DFT results

Calculations on a surface Hf atom (bonded to 5 F and O, and to Cl of the adsorbate; 1.7 Å below the adsorbate-free surface's top heavy atom) beside reacted SiCl4 (split into Cl3Si (on O) and Cl (on Hf)) on HfO$_2$ (amorphous, 6.7 surface F per nm²) (adsorbed at a surface density of 0.84 × 10¹⁴ per cm²) with r²SCAN ΔSCF on r²SCAN+rVV10 geometries (remark: its lab check passed, but had no case like this; one small patch, and a learned potential made the glass; the surface is metastable, as it has a lower form; other products may be lower; less sure for a transition metal in a compound) yield a binding energy offset of the hafnium 4f7/2 photoemission peak from the substrate's own peak of 1.16 eV, a Hf 4f7/2 initial-state shift vs. the substrate line of 0.63 eV and a final-state term of ΔE$_B$(Hf 4f7/2) relative to the substrate peak of 0.53 eV.